{"compound": "YBO3", "space_group": "R-3c", "method": "DFT-r2SCAN", "shear elastic modulus [GPa]": 59, "elastic modulus [GPa]": 157}
{"compound": "BeLa2O4", "space_group": "I4/mmm", "method": "DFT-HSE06", "calculated min. direct gap [eV]": 3.78, "calculated E_g^SOC [eV]": 3.43}
{"compound": "ZnMgSe2", "space_group": "Pmn21", "method": "DFT-HSE06", "calculated min. direct gap [eV]": 2.98, "calculated E_g^SOC [eV]": 2.86}
{"compound": "InLa2AsN2", "space_group": "P63mc", "method": "DFT-HSE06", "calculated min. direct gap [eV]": 1.79, "density [g/cm³]": 6.10}
{"compound": "A15 V3Sb (100)", "method": "DFT-PBEsol", "electron work function [eV]": 4.0}
{"compound": "WRh2O6", "space_group": "P42/mnm", "method": "r2SCAN+U", "shear elastic modulus [GPa]": 91, "elastic modulus [GPa]": 243}
{"compound": "Hf5In2B8", "space_group": "P-6m2", "method": "DFT-r2SCAN", "calculated E_g [eV]": 0.0}
{"compound": "Rb3CoSe3", "space_group": "Cmce", "method": "r2SCAN+rVV10", "shear elastic modulus [GPa]": 7, "elastic modulus [GPa]": 18}
{"compound": "GaPtLu2", "space_group": "Fm-3m", "method": "DFT-r2SCAN", "ΔH_f [eV/atom]": -1.0}
{"compound": "Pd7IrNi2", "space_group": "P4/mmm", "method": "DFT-r2SCAN", "magnetization M [μB per atom]": 0.2}
{"compound": "Ru7TiO16", "space_group": "Immm", "method": "DFT-r2SCAN", "density [g/cm³]": 6.65, "energy relative to the most stable decomposition products [meV atom⁻¹]": 22, "cohesive energy [eV/atom]": 5.36, "total DOS at the Fermi energy [per eV per atom]": 0.31}
{"compound": "Na5SrGeSb5(PO4)12", "space_group": "P2/m", "method": "DFT-r2SCAN", "magnetization M [μB per atom]": 0.0}
{"compound": "Mg2LaPN4", "space_group": "P3121", "method": "DFT-r2SCAN", "density [g/cm³]": 4.51, "energy relative to the most stable decomposition products [meV atom⁻¹]": 13, "cohesive energy [eV/atom]": 4.95}
{"compound": "Sn2Hf11N10", "space_group": "P-6m2", "method": "DFT-r2SCAN", "density [g/cm³]": 12.93, "energy relative to the most stable decomposition products [meV atom⁻¹]": 43, "cohesive energy [eV/atom]": 7.07, "total DOS at the Fermi energy [per eV per atom]": 0.22}
{"compound": "CoSb2 (102)", "space_group": "P21212", "system": "spin-unpolarized", "method": "DFT-r2SCAN", "electron work function [eV]": 4.7}
{"compound": "Na3NbS4", "space_group": "P-421c", "system": "(101) surface", "method": "r2SCAN+rVV10", "specific surface energy [J m⁻²]": 0.3}
{"compound": "Mn2Co5Si12", "space_group": "P4/mmm", "method": "DFT-r2SCAN", "average volume per atom [Å^3/atom]": 12}
{"compound": "Ti4Ge3Sb5", "space_group": "P-42m", "method": "DFT-r2SCAN", "average volume per atom [Å^3/atom]": 20}
{"compound": "AgLiSiS3", "space_group": "C2221", "system": "P_{S}", "method": "r2SCAN+rVV10, against HSE06's band edges", "acceptor level above the VBM [eV]": 0.83, "deepest defect level measured from the nearest band edge [eV]": 0.83, "classical capture barrier [eV]": 2.27}
{"compound": "Al2SbAs", "space_group": "R3m", "method": "the study of doping limits (r2SCAN+rVV10, against HSE06's band edges)", "Fermi-level limit for hole doping, measured upward from the top of the valence band [eV]": -0.64, "CBM energy minus n-type Fermi-level pinning energy [eV]": -0.50}
{"compound": "BiVZr", "space_group": "I4/mmm", "method": "r2SCAN+rVV10", "magnetization M [μB per atom]": 0.0}
{"compound": "Sc4As3Se (001)", "space_group": "I4/mmm", "method": "DFT-r2SCAN", "remark": "on the ScAs side of (001), N next to Sc, H to As and Sc", "DFT-r2SCAN reaction barrier for NH3 dissociation from the adsorbed molecular precursor [eV]": 1.51, "NH3 dissociation barrier starting from the gas-phase molecule at the r2SCAN level [eV]": 0.55, "final-state energy for NH3 dissociation onto adjacent sites (r2SCAN) [eV]": 0.55, "E_TS for NH3 dissociation in r2SCAN [eV]": 0.55}
{"compound": "AgZnBeAlTe4", "space_group": "P222", "method": "r2SCAN+rVV10", "average volume per atom [Å^3/atom]": 28}
{"compound": "Ni2NbTe3", "space_group": "P21/m", "method": "r2SCAN+rVV10", "B_0 [GPa]": 38}